Computed values

Within PET-OMAD-S (machine-learned potential), Cd1 Pb2 S6 Sn3 (space group C2/m, No. 12) (-1% uniaxial strain along [100]) is found to have a strain-induced change in total energy of 0.563 meV/atom and a uniaxial stress (tension positive) of -0.744 GPa.

Ti2ReGa2 (space group P4/mbm) was studied in PET-OMat-S (machine-learned potential), where its lowest zone-center optical phonon frequency (negative if imaginary) equals 66.73 cm^-1.

Within SCAN, Ir1 Ru1 (space group P3̄m1, No. 164) (-2% biaxial strain in the (0001) plane) (remark: doubtful: the average over energy may be far from the value at the Fermi level itself, and can even change the other way) is found to have a N(E) within ~0.2 eV of EF of 0.791 states/eV per atom.

Within GGA-PBEsol, P1 Pd1 Rh1 (space group P4/nmm, No. 129) (remark: without LO-TO splitting) is found to have a highest optical phonon frequency at Γ of 477 cm^-1.

Within HSE06+BSE, La1 O12 Sc2 Y5 (space group P1, No. 1) is found to have a reflectance (589 nm) of 12.04 % and a real refractive index (589 nm) of 2.063.

Co1 Ta1 Ti2 (space group Ama2, No. 40) (on the lattice of Ti2TaIr) was studied in HSE, where its calculated electronic band gap equals 0.00 eV.

Within GGA-PBEsol, F6 Rb2 Re1 (space group P3̄m1, No. 164) (on the lattice of K2ReF6) is found to have an average nearest-neighbor distance of 2.140 Å and a Rb-site bond length averaged over the 12 nearest neighbours of 2.893 Å.

Br2 Fe1 I2 Li1 (space group C2, No. 5) (+1.5% biaxial strain in the (001) plane) was studied in HSEsol, where its calculated electronic band gap equals 2.61 eV.